DFT results

revTPSS gives NiCu3Te3Se (R3m, rhombohedral) (remark: doubtful: it includes the strain energy of another functional's geometry) a ΔE_mix vs. P-43m Cu3NiTe4 and P-43m Cu3NiSe4 of -5.280 meV atom⁻¹.